Computed values

## GeSb4S7 in P2_1/m, Sb_i
r2SCAN+rVV10 with HSE06 band edges results
remark: further charges may be stable
ε(1−/3+) − E_v: 1.12 eV
E_c − ε(1−/3+): 0.51 eV
ε(2−/1−) − E_v: 1.49 eV
E_c − ε(2−/1−): 0.14 eV

## In5CoCe(112) slab in P4/mmm, top layer 2 In, then CeCoIn
r2SCAN meta-GGA results
change in distance of the outermost In atoms from the slab midplane on relaxation: 0.12 angstrom

## hafnon (HfSiO4), (B_Si + La_Hf) complex
PBE0 results
remark: the host may rearrange around B_Si–La_Hf(+1)
ε(0/1+) − E_v: 0.60 eV

## Al4GeO8 in C2/m, N_O, 4i site at (0.44, 0, 0.08), under the growth conditions most favorable for the defect
r2SCAN with HSE06 band edges results
remark: further charges may be stable
E_form (E_F at midgap): 2.77 eV

## ordered Mg0.5Cd0.5SiAs2 in I-4, Fe_Mg, in the growth environment that most promotes this defect
r2SCAN with HSE06 band edges results
E_form (E_F at midgap): 0.84 eV

## Rh3Mg(010) slab in Imm2, top layer MgRh, then 2 Rh
r2SCAN meta-GGA results
workfunction: 4.44 eV

## YScN2 in P4/mmm, (100) surface, ending in half a plane of YN over ScN, from the bulk band edges
r2SCAN meta-GGA results
electron affinity: 2.40 eV

## Gd11Y5O24 in C2, (001) surface, ending in GdO2 over O, 2 Y, O, GdO2, GdO3 and 2 Gd, from the bulk band edges
HSE06 hybrid DFT results
ionization energy: 5.84 eV

## Ge3Se4(100) slab in C2/m, top layer a half-occupied layer of Ge, then 2 Se
r2SCAN meta-GGA results
E_surf: 0.12 J m⁻²

## ordered Hf0.75Zr0.25S2 in R-3m
r2SCAN+rVV10 results
area-normalized exfoliation energy: 16.1 meV Å⁻²
exfoliation energy E_exf: 62 meV atom⁻¹
exfoliation energy for a more favorable stacking order: 17.9 meV Å⁻²
monolayer ionization energy: 6.73 eV

## ilmenite-type ZnGeO3 in R-3
r2SCAN meta-GGA results
E above hull: 16 meV atom⁻¹
cohesive energy (E_coh): 4.53 eV per atom
density: 6.26 g/cc

## In8Ba8O19 in Cm, V_In, 2a (0.75, 0, 0.33)
r2SCAN with HSE06 band edges results
remark: further charges may be stable
no. of unpaired electrons for defect charge +1: 0.00
no. of unpaired electrons for defect charge 0: 1
no. of unpaired electrons for defect charge -1: 0.00
no. of unpaired electrons for defect charge -2: 1
no. of unpaired electrons for defect charge -3: 0.00